Calculated properties

PBE run on B2 MnHg finished: density of states within about 0.4 eV of the Fermi energy = 0.608 states/eV per atom, largest on-site spin moment = 3.816 μ_B; vs measured: ordered moment 3.7 μB (powder, for Mn, neutron diffraction)
vdW-DF-cx run on Nb4As3P in Cm finished: density of states within about 0.4 eV of the Fermi energy = 0.283 states/eV per atom
LDA run on monoclinic W3MoS2Te6 in Pm, No. 6, -1.2% axial strain in the [100] direction finished: density of states within about 0.4 eV of the Fermi energy = 0.295 states/eV per atom
PBE+D3(BJ) run on monoclinic Pb3Ge8C in Pm, No. 6 finished: density of states within about 0.4 eV of the Fermi energy = 0.291 states/eV per atom
PBEsol run on Mo4FeS8 in F-43m, on the lattice of V4FeS8 finished: density of states within about 0.4 eV of the Fermi energy = 0.613 states/eV per atom, spin polarization near the Fermi level = -11.95 %, largest on-site spin moment = 2.814 μ_B
PBE run on VNbO4 in P-421m, on the lattice of TaNbO4 finished: density of states within about 0.4 eV of the Fermi energy = 0.415 states/eV per atom, spin polarization near the Fermi level = 90.88 %, largest on-site spin moment = 1.662 μ_B
PBE run on trigonal Pt3Ni5Si4 in P3m1, No. 156 finished: density of states within about 0.4 eV of the Fermi energy = 0.419 states/eV per atom
PBE run on monoclinic Ni3CdGe4S8 in Pm, No. 6 finished: density of states within about 0.4 eV of the Fermi energy = 0.540 states/eV per atom, spin polarization near the Fermi level = -8.65 %, largest on-site spin moment = 0.383 μ_B